Computed values

| crystal | symmetry | functional | result |
|---|---|---|---|
| Ni4CuSi | C2/m | DFT (r2SCAN) | distance between the nearest nickel and silicon atoms 2.31 Å; distance between the nearest nickel and copper atoms 2.44 Å |
| KTaBr6 | F-43m | r2SCAN+rVV10 | distance between the nearest tantalum and bromine atoms 2.52 Å; distance between the nearest potassium and bromine atoms 3.66 Å |
| Rb3UPu2Te6 | C2/m | r2SCAN+rVV10 | distance between the nearest plutonium and tellurium atoms 3.17 Å; distance between the nearest uranium and tellurium atoms 3.17 Å; distance between the nearest rubidium and tellurium atoms 3.63 Å |
| Ba2Rh5Si4 | Fmmm | DFT (r2SCAN) | distance between the nearest rhodium and silicon atoms 2.38 Å; distance between the nearest barium and rhodium atoms 3.40 Å |